PbSe2O6 (space group P21/c, no. 14) | r2SCAN meta-GGA | mean Pb Bader volume: 14.0 Å^3 | mean Se Bader volume: 16.6 Å^3 | mean O Bader volume: 16.3 Å^3
lithium yttrium plutonium sulfide Li3Y2PuS6 (space group C2/m, no. 12) | r2SCAN meta-GGA | mean Li Bader volume: 4.0 Å^3 | mean Y Bader volume: 14.2 Å^3 | mean Pu Bader volume: 19.9 Å^3 | mean S Bader volume: 31.6 Å^3
La2Y3Ag3 intermetallic (space group Immm, no. 71) | r2SCAN meta-GGA | mean La Bader volume: 32.3 Å^3 | mean Y Bader volume: 19.1 Å^3 | mean Ag Bader volume: 31.7 Å^3
ZrAu5 (space group P-62m) | r2SCAN meta-GGA | mean Zr Bader volume: 12.9 Å^3 | mean Au Bader volume: 19.1 Å^3
CaYAgSe2S (space group Cmcm) | r2SCAN meta-GGA | mean Ag Bader volume: 19.5 Å^3 | mean Ca Bader volume: 14.6 Å^3 | mean Y Bader volume: 14.8 Å^3 | mean Se Bader volume: 32.6 Å^3 | mean S Bader volume: 26.5 Å^3
ScRuIrSi2 (space group I-4m2) | r2SCAN meta-GGA | mean Sc Bader volume: 11.3 Å^3 | mean Ru Bader volume: 19.3 Å^3 | mean Ir Bader volume: 23.1 Å^3 | mean Si Bader volume: 12.2 Å^3
Pb2GeF8 (space group C2/m, no. 12) | r2SCAN meta-GGA | mean Pb Bader volume: 21.4 Å^3 | mean Ge Bader volume: 5.5 Å^3 | mean F Bader volume: 15.2 Å^3
Ca2Pd3ZnSn4 (space group P-4m2) | r2SCAN meta-GGA | mean Ca Bader volume: 15.3 Å^3 | mean Pd Bader volume: 24.7 Å^3 | mean Zn Bader volume: 18.0 Å^3 | mean Sn Bader volume: 25.1 Å^3
calcium zirconium selenide CaZrSe3 (space group P63/mmc, no. 194) | r2SCAN+rVV10 | mean Ca Bader volume: 17.5 Å^3 | mean Zr Bader volume: 12.8 Å^3 | mean Se Bader volume: 34.1 Å^3
K2Fe3(P2O7)2·2H2O (space group P21/c, no. 14) | r2SCAN+U | mean K Bader volume: 20.4 Å^3 | mean Fe Bader volume: 9.7 Å^3 | mean H Bader volume: 1.7 Å^3 | mean P Bader volume: 2.9 Å^3 | mean O Bader volume: 15.9 Å^3
Ca10Al6Ge9 (space group R-3m) | r2SCAN meta-GGA | mean Ca Bader volume: 14.9 Å^3 | mean Al Bader volume: 13.2 Å^3 | mean Ge Bader volume: 39.6 Å^3
LiCs2PS4 (space group Fddd, no. 70) | r2SCAN+rVV10 | mean Cs Bader volume: 39.3 Å^3 | mean Li Bader volume: 3.4 Å^3 | mean P Bader volume: 10.2 Å^3 | mean S Bader volume: 35.3 Å^3